DFT results

c-Si, substitutional S dopant neighboring Ni at an interstitial site, total magnetic moment 0 μB for q = +2 and 1 μB for q = +1 by HSE06 (remark: such energies were too low in their lab check) → Eem^vert (e⁻ capture, initial q = +2) 0.58 eV, E_abs for electron photoemission to the conduction band from q = +1 (vertical) 0.78 eV, vertical luminescence energy for valence-band hole capture, initial defect charge +1 0.36 eV, vertical absorption energy for exciting a valence band electron to the defect at charge +2 0.56 eV
reaction Ru(Me-amd)2(CO)2* → Ru(Me-amd)(CO)2* + Me-amd* on Ru(0001), Me-amd: N,N'-dimethylacetamidinate by optB88-vdW//rev-vdW-DF2 (remark: this method puts whole depositions too far uphill) → ΔE_rxn (species adsorbed separately) -1.69 eV
free-standing α-PbO2-type (Pbcn) SnO2(110) slab with 3 cation layers, indexed with a = 4.7 Å, b = 5.7 Å, c = 5.2 Å, no adsorbates by r2SCAN+rVV10 (remark: not checked against measurements) → average net cation charge from Bader analysis in cation layer 1 from the surface, mean of both surfaces 2.52 e, average net cation charge from Bader analysis in cation layer 2 from the surface, mean of both surfaces 2.59 e
gaseous SiF3(NMe2), name: (dimethylamino)trifluorosilane by binary-encounter-Bethe (BEB) theory on Hartree-Fock orbitals with an ωB97M-V threshold (remark: not checked against measurements) → Maxwell-averaged electron ionisation rate coefficient ⟨σv⟩ at Te = 2 eV 1.5e-16 m³/s, Maxwell-averaged electron ionisation rate coefficient ⟨σv⟩ at Te = 3 eV 1.3e-15 m³/s, Maxwell-averaged electron ionisation rate coefficient ⟨σv⟩ at Te = 5 eV 9.3e-15 m³/s, Maxwell-averaged electron ionisation rate coefficient ⟨σv⟩ at Te = 10 eV 5.9e-14 m³/s
non-crystalline In–Ga–Zn oxide with [In]:[Ga]:[Zn] = 10:1:1, O atom (bonded to 2 In and 1 Ga; 3.75 Å from the defect) at interstitial H (charge -1; as a hydroxyl; nearest metals In at 2.4 Å, In at 2.5 Å, In at 2.5 Å, In at 2.6 Å and In at 3.1 Å) by r2SCAN (remark: such values missed their lab check; a learned potential made the glass; it may ionize in a larger cell; metals trap two of the electrons, and in HSE06 such forms are almost never as stable as charge +1; includes a lasting rearrangement of the glass) → ¹⁷O quadrupolar coupling constant C_Q 5.12 MHz, quadrupole asymmetry parameter η 0.41
noncrystalline SiO2 surface with 4.1 OH per 100 Å², etch step (*O)Si(OH)3 + H2O(g) → *OH + Si(OH)4(g) (H2O breaking the last Si-O back bond, with a neighbouring group of the surface as the proton's relay; once the site has reacted with 2 H2O), surface Si with pre-reaction bonds to O of 1.62, 1.63, 1.63 and 1.63 Å, of which the 1.63 Å one breaks, lateral cell area 1.45 nm² by r2SCAN+rVV10 (remark: not checked against measurements; one patch of a glass that a learned potential made; one site of one small amorphous model; the surface is metastable, as it has a lower form) → initial-state adsorption energy Ead (negative for binding) -0.75 eV, ΔE (separated reactants → separated products) 0.80 eV, energy change on forming the adsorbed products from the separated reactants -0.20 eV, desorption energy of the gas-phase product 0.99 eV
surface reaction BCl3_ads → BCl2_ads + Cl_ads on single-crystal Cu(111) by r2SCAN+rVV10//rev-vdW-DF2 (remark: not checked against measurements) → ΔE_rxn (species adsorbed separately) -0.36 eV
4H-SiC in P63mc, F on C's site next to a vacancy of Si, on the hexagonal site of Si and the quasi-cubic site of C, net spin 2 μB at charge +1 and 1 μB at charge 0, in a metastable form at charge 0 by r2SCAN + one-dimensional multiphonon theory with HSE06 coupling (remark: the carrier changes its orbital on the way; other routes probably dominate; such values missed their lab check badly, and real capture can be far faster) → σp (direct multiphonon, 300 K, q = 0) 3.9e-21 cm²
hydroxylated monoclinic ZrO2(-111), with 2.3 terminal OH, 2.3 bridging OH and 2.3 H2O per nm², reaction O-H* + GaMe3 → O-GaMe2* + CH4 (first ligand exchange), slab model with a 1.33 nm² lateral cell by RPBE//r2SCAN+rVV10 (remark: r2SCAN+rVV10 missed its lab check on barriers; other bonds change too) → ΔE‡ (from the adsorbed state) 0.50 eV, overall activation energy, largest rise from any state to a later one, with desorption included 0.77 eV
amorphous In-Ga-Zn oxide (In:Ga:Zn = 2:1:1), O atom (neighbours Ga at 1.87 Å (which has 5 O), In at 2.21 Å (6 O), In at 2.24 Å (6 O), Zn at 2.26 Å (4 O)), defect-free, quenched sample 3, 1 eV broadening, energy scale calibrated to ZnO's measured peak by r2SCAN with a full core hole (remark: such values missed their lab check; a learned potential made the glass) → oxygen K-edge XAS onset (0.25 Mb cross-section threshold) 531.93 eV, O K-edge XAS intensity-weighted average energy (IWAE, 528–548 eV) 538.61 eV, energy of the 1st of 3 peaks in the oxygen K-edge X-ray absorption spectrum 534.0 eV, O K-edge absorption peak energy (2nd of 3 peaks) 539.7 eV, position of the 3rd of 3 oxygen K-edge X-ray absorption peaks 542.6 eV
Co(CO)2(NO) on the mixed cobalt/silicon-terminated CoSi2 (110) surface by rev-vdW-DF2 → shortest interfacial Co–Si bond, adsorbate Co to surface Si 2.22 Å, minimum Co(ads)-Co(surf) bond distance 2.52 Å, shortest interfacial C–Co bond, adsorbate C to surface Co 1.83 Å, Co–C bond length in the adsorbate 2.04 Å, C–O bond length in the adsorbate 1.17 Å, Co–N bond length in the adsorbate 1.65 Å
the gas-phase dissociation ZnH(OH) → ZnH + OH by ωB97M-V//ωB97X-D3(BJ) (remark: not checked against measurements) → BDE(0 K) 4.34 eV
Al1 Ru1 in No. 221, (2 2 -1) face, vicinal of (110), no reconstruction, 2nd-lowest-energy step termination at mid-range μ in PBEsol, lowest CN = 7 (Ru), Al step excess of −0.5 atoms per period over bulk and terrace contributions by RPBE on rescaled PBEsol geometries (remark: not checked against measurements) → WF 4.56 eV
fluorinated wurtzite ZnO(0001), with 5.6 bridging F per nm², 1.08 nm² cell by HSE06//r2SCAN+rVV10 (remark: the polar slab has an unscreened field) → VBM of the upper half of the slab vs. vacuum -7.66 eV, lowest unoccupied state in the upper half of the slab, referenced to the vacuum level -4.72 eV
the reaction Co(tmeda)(C2H4)Cl* → Co(tmeda)Cl* + C2H4* on Al/Co-terminated CoAl(110), tmeda: tetramethylethylenediamine by r2SCAN+rVV10//rev-vdW-DF2 (remark: this method puts whole depositions too far uphill; the energy of spin polarization is rev-vdW-DF2's; a pose with a barely broken bond is lower; the slab's lower magnetic state isn't used) → ΔE_rxn (species adsorbed separately) -0.78 eV
amorphous In-Ga-O with In:Ga = 3:1, In atom (bonded to 6 O at 2.05 to 2.42 Å), melt-quench model no. 3, without defects by LAK on r2SCAN geometries (remark: such values missed their lab check, which had only other elements; a learned potential made the glass) → quadrupole coupling constant C_Q of ¹¹⁵In -356 MHz
amorphous In-Ga-O with In:Ga = 2:1, O atom (bonded to 1 In and 2 Ga; 3.05 Å from the defect) at an O vacancy (charge +2; the missing O was bonded to 3 In and 1 Ga; nearest metals In at 2.1 Å, Ga at 2.1 Å, In at 2.4 Å, In at 2.7 Å and Ga at 3.1 Å) by r2SCAN (remark: not checked against measurements; a learned potential made the glass; without the cell's charged background, about 0.2 eV higher per unit of positive charge; with the core hole its sign may differ) → initial-state ΔBE(O 1s) vs. the O mean in the defect-free film 0.67 eV, initial-state O 1s core-level shift (CLS) from the same atom's binding energy in the pristine structure 0.46 eV
non-crystalline HfO2 with 6.7 surface OH groups per square nanometer, reaction O-H* + MoCl5 → O-MoCl4* + HCl at a full inhibitor layer of bis(dimethylamino)dimethylsilane (bound by SiMe2(NMe2)2 + H* → SiC4H12N* + C2H7N; 1.7 per nm²), cell footprint 1.19 nm², gas pressure set to 10 Pa by transition-state theory on HSE06-D3(BJ)//r2SCAN+rVV10 (remark: not checked against measurements; from a constrained structure, not a true saddle; includes a rearrangement of the surface; its electronic state is in doubt; one patch of a glass that a learned potential made; with estimated vibrations) → common logarithm of the net per-site reaction rate in s⁻¹ at 250 °C, competition from other reactions ignored 3.0, common logarithm of the net per-site reaction rate in s⁻¹ at 400 °C, competition from other reactions ignored 1.9, common logarithm of the net per-site reaction rate in s⁻¹ at 550 °C, competition from other reactions ignored 1.2
activated complex for chlorine diffusion into the silicon-terminated (111) face of NiSi2, 2.0 Cl/nm², most stable subsurface site at depth ≤ 2.58 Å ↔ most stable site at depth 2.58–5.16 Å by rev-vdW-DF2 (remark: a whole plane shifted sideways, so it may depend on the slab's size) → Δz of Cl from the topmost clean-surface atoms (positive outward) -2.87 Å, d_min(Cl–Si) 2.14 Å, d_min(Cl–Ni) 2.16 Å, Bader charge of the chlorine atom -0.89 e
non-crystalline In–Ga–Zn oxide with [In]:[Ga]:[Zn] = 1:4:1, O atom (neighbours Ga at 1.82 Å (which has 4 O), Ga at 1.88 Å (4 O), Zn at 1.99 Å (4 O); H at 2.27 Å; 2.27 Å from the defect) at interstitial H (charge -1; as H on metal; nearest metals Ga at 1.6 Å, Ga at 1.7 Å, Ga at 2.9 Å, Ga at 3.1 Å and Ga at 3.2 Å) by HSE06 ΔSCF on r2SCAN geometries (remark: not checked against measurements; a learned potential made the glass; usually not the lowest form at this charge; without the cell's charged background, about 0.2 eV higher per unit of positive charge) → O 1s BE shift vs. mean O BE of the defect-free film -0.68 eV
β-Si3N4 (10-10) surface with NH2 and NH densities of 4.5 and 4.5 nm⁻², respectively, reaction NH2* + HCOOH → O2CH* + NH3 (surface group's replacement), slab model with a 1.32 nm² lateral cell by RPBE//r2SCAN+rVV10 (remark: not checked against measurements; a barrierless path may exist) → ΔE‡ (from the adsorbed state) 1.15 eV, saddle-point energy relative to the separated reactants 0.87 eV, reverse activation barrier measured from the adsorbed final state 1.20 eV
P1 Ta1 in No. 109, freestanding (001) thin film (t = 0.57 nm), 4-atomic-layer slab, asymmetrically terminated with tantalum on top, at 300 K, conduction along the high-conductance in-plane <100> axis by RPBE on rescaled r2SCAN geometries (remark: not checked against measurements; functionals differ widely on its moments) → width-normalised ballistic conductance for a chemical potential shift of -0.2 eV 5.28 G₀/nm, width-normalised ballistic conductance for a chemical potential shift of -0.1 eV 5.05 G₀/nm, width-normalised ballistic conductance for a chemical potential shift of +0.1 eV 4.23 G₀/nm, width-normalised ballistic conductance for a chemical potential shift of +0.2 eV 3.24 G₀/nm
As substituting for one Rh atom at a depth of 2.3 Å in Al/Rh-terminated RhAl(110) by rev-vdW-DF2 (remark: this method missed its lab check on pure metals; metastable, as a structure with a displaced host atom lies lower) → ΔE for host + AsH3(g) → host with As in place of one Rh + 3/2 H2(g) + Rh(s) 2.17 eV, segregation energy E_seg with respect to the same type of site at a depth of 4.3 Å (negative if this site is favoured) -0.84 eV
planar-constrained hexagonal h-GaN doped with Ti on 18.8% of cation sites and charge-balanced by 6.25% cation vacancies, stress-free, Ga36Ti9N48 SQS supercell, one configuration by PBEsol (remark: not checked against measurements) → ΔE relative to wurtzite 257.1 meV per formula unit
non-crystalline In–Ga–Zn oxide with [In]:[Ga]:[Zn] = 2:2:1, In atom (bonded to 5 O at 2.05 to 2.27 Å), melt-quench model no. 6, without defects by LAK on r2SCAN geometries (remark: such values missed their lab check, which had only other elements; a learned potential made the glass; the sign means little, as η is near 1) → quadrupole coupling constant C_Q of ¹¹⁵In -156 MHz
aqueous-phase reaction in which the HO2⁻ anion oxidizes the Si-H bond of a SiH(SiH3)2-H cluster used to model silicon, 1 further explicit water, etchant at 1 mol/L, multistep oxidation by ωB97M-V/SMD//B3LYP-D4 (remark: this method missed its lab check; the change with temperature is unreliable; probably too high, as this functional overestimates saddles with a long O-O bond; with so few waters the separated reactants lie too high, so the etchant seems too reactive) → Δ‡G at 80 °C (greatest increase from the reactants or any preceding local minimum) 80.8 kJ mol⁻¹, lg(k/s⁻¹) per bond from Eyring theory at 80 °C and c(etchant) = 1 mol/L 0.9
excess carbon atom in a-Ta4N5, mean across simulation boxes, uncorrected for zero-point motion by r2SCAN (remark: not checked against measurements; for H in metallic glasses such barriers are mostly above the measured ones; a learned potential made the glass) → activation energy of permeation (per atom, from diamond) 3.51 eV
the reaction Mo(CO)6* → Mo(CO)5* + CO* on Si-terminated tetragonal MoSi2(112) precovered with 15.7 Si per nm², 1.65 nm² cell by harmonic transition-state theory on r2SCAN+rVV10//rev-vdW-DF2 (remark: the same calculation in rev-vdW-DF2 missed its lab check on clean surfaces' barriers; the barrier may be far too high, as the path may not begin at the reactant's lowest pose; the surface itself rearranges; the layer rearranges into a lower form than its reference; the search may have missed a lower arrangement of the layer; the layer is metastable; the barrier may be far too high, as the top wasn't joined to the reactant; no saddle, as the path falls straight to the products) → base-10 logarithm of the reactive sticking coefficient at 300 °C 0.0
pair of neutral Br and Y atoms in vacuum, lowest potential curve found, separated-atom asymptote set to zero by scalar-relativistic PBE0 (remark: not checked against measurements) → E_int at R = 1.3 Å 56.20 eV, E_int at R = 1.4 Å 37.93 eV, E_int at R = 1.5 Å 24.48 eV, E_int at R = 1.6 Å 15.14 eV, E_int at R = 1.8 Å 4.049 eV, E_int at R = 2 Å -1.288 eV
amorphous In-Zn-O with In:Zn = 1:1, O atom (bonded to 3 In and 2 Zn; to 2 In and 2 Zn without the defect; 3.39 Å from the defect) at an O vacancy holding one H (charge +1; as H on metal; the missing O was bonded to 2 In and 1 Zn; nearest metals In at 2.0 Å, Zn at 2.1 Å, In at 2.2 Å, In at 3.1 Å and Zn at 3.7 Å) by r2SCAN (remark: not checked against measurements; a learned potential made the glass; without the cell's charged background, about 0.2 eV higher per unit of positive charge; with the core hole its sign may differ) → initial-state ΔBE(O 1s) vs. the O mean in the defect-free film 0.33 eV, initial-state O 1s core-level shift (CLS) from the same atom's binding energy in the pristine structure -0.01 eV
monoclinic (P21/c) HfO2 with Ba on 6.25% of the cation sites and compensating vacancies on 3.12% of the O sites, stress-free, one quasi-random Hf30Ba2O62 cell by LDA (remark: not checked against measurements) → total energy relative to the ferroelectric orthorhombic phase (Pca21) 2.9 meV per formula unit
polar orthorhombic (Pca21) Hf0.5Zr0.5O2 with Be on 9.38% of the cation sites and compensating vacancies on 4.69% of the O sites, 0 GPa, Zr15Hf14Be3O61 quasirandom supercell, single configuration, single domain, 1-axis on the long axis, 3-axis on the polarization vector as defined from cubic fluorite by LDA (remark: not checked against measurements) → piezoelectric stress constant e33 -0.81 C/m2, piezoelectric stress constant e31 -0.67 C/m2, piezoelectric stress constant e32 -0.85 C/m2, piezoelectric stress constant e15 0.00 C/m2, piezoelectric stress constant e24 0.50 C/m2